1. BaLaIr (P3m1): vdW-DF-C09 (remark: doubtful: it relaxed to a cell whose proportions differ from the given one's by over 8%) ΔHf -0.28 eV atom⁻¹
2. ordered CdS0.75Se0.25 (Cm): r2SCAN meta-GGA ε(0) 9.2
3. InAl2P2Sb (I-4m2), pressure: 4 GPa: HSE06 hybrid DFT theoretical E_gap 1.58 eV
4. Co4AlSi3 (Im-3m): PBEsol+SOC magnetic moment per atom 0.33 μB/atom
5. Mg6SiO8 (Fm-3m): TASK electron effective mass m* 0.43 m_0
6. YAu2Ge2 (I4/mmm): r2SCAN meta-GGA (remark: without LO-TO splitting) highest phonon wavenumber at q = 0 (without LO–TO splitting) 285 cm-1
7. SrCa2Cd3O6 (C2/m): MACE-MPA-0+D3(BJ) (machine-learned potential) atomic volume 14.0 Å³/atom
8. Rb2NaRhI4Br2 (C2/m): optB88-vdW ΔE_mix vs. P-3m1 Rb2NaRhBr6 and P-3m1 Rb2NaRhI6 -3.429 meV/atom